Calculated properties

An O atom (bonded to 4 Zn; 2.89 Å from the defect) at an O vacancy (charge 0; the missing O was bonded to 1 Ga and 2 Zn; nearest metals Zn at 1.6 Å, Ga at 1.7 Å, Zn at 1.8 Å, Zn at 2.7 Å and Zn at 3.3 Å) in InGaZnO4 in the amorphous state was studied in r2SCAN meta-GGA (remark: not checked against measurements; a learned potential made the glass; with the core hole its sign may differ), where its O 1s BE shift (initial state only) vs. mean O BE of the defect-free film equals -0.18 eV and its initial-state ΔBE(O 1s) vs. the same atom without the defect equals 0.06 eV.